{"formula": "RhCuTi2", "sg": "P4/mmm", "case": "on the lattice of RhCuAl2", "xc": "LDA", "remark": "doubtful", "⟨v_F⟩ [10⁵ m/s]": 2.508}
{"formula": "LaTe (lanthanum monotelluride)", "sg": "P63/mmc", "xc": "rSCAN", "⟨v_F⟩ [10⁵ m/s]": 3.898}